DFT (LDA) predicts that CuIr2 (space group I4/mcm) (remark: doubtful: it includes the strain energy of another functional's geometry) has an energy of formation of 0.45 eV per atom. r²SCAN+rVV10 gives Zr2Si3Ge5 (space group R3m) (remark: doubtful: it includes the strain energy of another functional's geometry) an energy of formation of 0.15 eV per atom. SevenNet-0 (machine-learned potential) predicts that GaH2F (space group P4/mmm) has an energy of formation of -0.65 eV per atom. LAK predicts that KTiOTe (space group Pmm2) (remark: doubtful: it includes the strain energy of another functional's geometry) has an energy of formation of -1.59 eV per atom. DFT-r2SCAN predicts that AlSc3O6 (space group R3) (remark: doubtful: it includes the strain energy of another functional's geometry) has an energy of formation of -3.65 eV per atom. TPSS predicts that NbBiLi2O6 (space group R-3) (remark: doubtful: it includes the strain energy of another functional's geometry) has an energy of formation of -1.90 eV per atom. DFT-PBE gives Al2InPAs2 (space group Imm2) an energy of formation of -0.43 eV per atom. DFT-PBEsol gives PbHCl (space group P63/mmc) an energy of formation of -0.39 eV per atom. DFT-PBEsol gives MoHfTi2Si4 (space group Pmm2) (remark: doubtful: it includes the strain energy of another functional's geometry) an energy of formation of -0.45 eV per atom. DFT-PBEsol predicts that ZnPbSe2 (space group R-3m) has an energy of formation of -0.44 eV per atom. RPBE gives NbTaCs2O6 (space group P4/mmm) an energy of formation of -2.33 eV per atom. DFT-r2SCAN predicts that ZnCd2Se3 (space group Imm2) has an energy of formation of -0.78 eV per atom. DFT-PBEsol gives MgAg6O4 (space group P63mc) (remark: doubtful: it includes the strain energy of another functional's geometry) an energy of formation of -0.36 eV per atom. DFT (LDA) gives Cd3SSe2 (space group Immm) an energy of formation of -0.49 eV per atom. PET-OMat-S (machine-learned potential) predicts that NiCoSi2As2 (space group R3m) (remark: doubtful: it relaxed to a cell whose proportions differ from the given one's by over 8%) has an energy of formation of -0.17 eV per atom. PW91 gives V4Mn3PbO12 (space group Im-3) (remark: doubtful: it includes the strain energy of another functional's geometry) an energy of formation of -1.96 eV per atom. PET-OMat-S (machine-learned potential) gives antiperovskite AlGd3C an energy of formation of -0.38 eV per atom. PBEsol+D3(BJ) gives Al2AsSb (space group R3m) (remark: doubtful: it includes the strain energy of another functional's geometry) an energy of formation of -0.14 eV per atom. As measured, SnS2 (P-3m1) has a formation enthalpy of -40 kcal/mol (298 K). DFT-r2SCAN gives SnS2 (space group I-42d) an energy of formation of -0.43 eV per atom. DFT (LDA) predicts that W2SeTe3 (space group P-3m1) (P-3m1 order with 20% unlike pairs) (remark: doubtful: it includes the strain energy of another functional's geometry) has an energy of formation of -0.16 eV per atom. DFT-PBE predicts that Ca4Te3Se (space group Pm-3m) has an energy of formation of -1.77 eV per atom. PBE+D3(BJ) predicts that Hg6S5Se (space group P3m1) (remark: doubtful: it includes the strain energy of another functional's geometry) has an energy of formation of -0.19 eV per atom. DFT-PBEsol predicts that SnCd2O4 (space group Fd-3m) has an energy of formation of -1.27 eV per atom. DFT-PBE predicts that Fe5Ho2SiC2 (space group P4/mbm) has an energy of formation of -0.11 eV per atom.